gas-phase reaction TiCl3(acac) → TiCl2(acac) + Cl, acac: acetylacetonato | ωB97M-V//PBE0-D3(BJ) | bond-breaking enthalpy at 298 K: 278.7 kJ/mol | ΔGr at 298 K and 1 bar: 239 kJ/mol | ΔGr at 500 K and 1 bar: 211 kJ/mol | ΔGr at 700 K and 1 bar: 184 kJ/mol
gas-phase reaction Ni(CO)3(NH3) → Ni(CO)3 + NH3 | PBE0-D3(BJ) (remark: this method missed its lab check) | bond-breaking enthalpy at 298 K: 60.2 kJ/mol | entropy of reaction, ΔS_rxn (T = 298 K, P = 1 bar): 137 J/(mol K)
gas-phase reaction NbO(NEt2)3 → NbO(NEt2)2 + NEt2 | ωB97M(2)//PBE0-D3(BJ) (remark: not checked against measurements) | bond-breaking enthalpy at 298 K: 355.9 kJ/mol
gas-phase reaction AlCl2(SMe) → AlCl2 + SMe | r2SCAN-D4//PBE0-D3(BJ) (remark: not checked against measurements) | bond-breaking enthalpy at 298 K: 350.5 kJ/mol
gas-phase reaction BiPh3 → BiPh2 + Ph | CCSD(T)//PBE0-D3(BJ) (remark: not checked against measurements) | bond-breaking enthalpy at 298 K: 261.4 kJ/mol
the gas-phase reaction MgCp(NCO) → MgCp + NCO | CCSD(T)//PBE0-D3(BJ) (remark: not checked against measurements) | bond-breaking enthalpy at 298 K: 473.3 kJ/mol
the gas-phase reaction Rh(allyl)(C2H4)2 → Rh(allyl)(C2H4) + C2H4 | r2SCAN-D4//PBE0-D3(BJ) (remark: not checked against measurements) | bond-breaking enthalpy at 298 K: 135.5 kJ/mol
the gas-phase reaction MnCp(CO)2(SMe2) → MnCp(CO)2 + Me2S | ωB97M-V//PBE0-D3(BJ) (remark: this method missed its lab check; unsure, as CCSD(T) disagrees; a ground state's spin is unsure) | bond-breaking enthalpy at 298 K: 122.7 kJ/mol | ΔGr at 298 K and 1 bar: 63 kJ/mol | ΔGr at 500 K and 1 bar: 22 kJ/mol | ΔGr at 700 K and 1 bar: -19 kJ/mol
gas-phase reaction GeMe3(CH2tBu) → GeMe3 + CH2tBu | PBE0-D3(BJ) | bond-breaking enthalpy at 298 K: 310.5 kJ/mol | entropy of reaction, ΔS_rxn (T = 298 K, P = 1 bar): 200 J/(mol K)
gas-phase reaction TaCl5(py) → TaCl5 + pyridine, py: pyridine | ωB97M-V//PBE0-D3(BJ) (remark: not checked against measurements) | bond-breaking enthalpy at 298 K: 121.9 kJ/mol | ΔGr at 298 K and 1 bar: 71 kJ/mol | ΔGr at 500 K and 1 bar: 35 kJ/mol | ΔGr at 700 K and 1 bar: -1 kJ/mol
gas-phase reaction Fe(tfac)3 → Fe(tfac)2 + tfac, tfac: trifluoroacetylacetonato | r2SCAN-D4//PBE0-D3(BJ) (remark: not checked against measurements; a ground state's spin is unsure) | bond-breaking enthalpy at 298 K: 241.3 kJ/mol
gas-phase reaction Si(hmds)(OMe)3 → Si(OMe)3 + hmds, hmds: bis(trimethylsilyl)amido | ωB97M(2)//PBE0-D3(BJ) (remark: not checked against measurements) | bond-breaking enthalpy at 298 K: 512.5 kJ/mol
gas-phase reaction SiCl(OMe)3 → Si(OMe)3 + Cl | CCSD(T)//PBE0-D3(BJ) | bond-breaking enthalpy at 298 K: 500.7 kJ/mol
gas-phase reaction Bi(NEtMe)3 → Bi(NEtMe)2 + NEtMe | r2SCAN-D4//PBE0-D3(BJ) (remark: not checked against measurements) | bond-breaking enthalpy at 298 K: 167.6 kJ/mol
gas-phase reaction ZrCl2(NMe2)2 → ZrCl2(NMe2) + NMe2 | ωB97M(2)//PBE0-D3(BJ) (remark: not checked against measurements) | bond-breaking enthalpy at 298 K: 376.9 kJ/mol
the gas-phase reaction Ni(CO)3(SMe2) → Ni(CO)2(SMe2) + CO | PBE0-D3(BJ) (remark: this method missed its lab check) | bond-breaking enthalpy at 298 K: 110.4 kJ/mol | entropy of reaction, ΔS_rxn (T = 298 K, P = 1 bar): 151 J/(mol K)
gas-phase reaction Al(EtCp)3 → Al(EtCp)2 + EtCp | PBE0-D3(BJ) (remark: not checked against measurements) | bond-breaking enthalpy at 298 K: 262.6 kJ/mol | entropy of reaction, ΔS_rxn (T = 298 K, P = 1 bar): 210 J/(mol K)
gas-phase reaction Sn(tfac)2 → Sn(tfac) + tfac, tfac: trifluoroacetylacetonato | ωB97M(2)//PBE0-D3(BJ) (remark: not checked against measurements) | bond-breaking enthalpy at 298 K: 377.9 kJ/mol
gas-phase reaction Ru(C2H4)(CO)4 → Ru(C2H4)(CO)3 + CO | r2SCAN-D4//PBE0-D3(BJ) (remark: this method missed its lab check) | bond-breaking enthalpy at 298 K: 151.0 kJ/mol
gas-phase reaction B(allyl)Cl2 → BCl2 + allyl | PBE0-D3(BJ) (remark: not checked against measurements) | bond-breaking enthalpy at 298 K: 355.1 kJ/mol | entropy of reaction, ΔS_rxn (T = 298 K, P = 1 bar): 164 J/(mol K)
the gas-phase reaction HfPh(NMe2)3 → Hf(NMe2)3 + Ph | ωB97M(2)//PBE0-D3(BJ) (remark: not checked against measurements) | bond-breaking enthalpy at 298 K: 391.2 kJ/mol
gas-phase reaction SnCl3(NiPr2) → SnCl3 + NiPr2 | ωB97M(2)//PBE0-D3(BJ) (remark: not checked against measurements) | bond-breaking enthalpy at 298 K: 258.3 kJ/mol
gas-phase reaction Hf(NCO)(OMe)3 → Hf(OMe)3 + NCO | r2SCAN-D4//PBE0-D3(BJ) (remark: not checked against measurements) | bond-breaking enthalpy at 298 K: 512.1 kJ/mol
the gas-phase reaction Ca(nacnac)2 → Ca(nacnac) + nacnac, nacnac: N,N'-dimethyl-2,4-pentanediiminato | r2SCAN-D4//PBE0-D3(BJ) (remark: not checked against measurements) | bond-breaking enthalpy at 298 K: 406.2 kJ/mol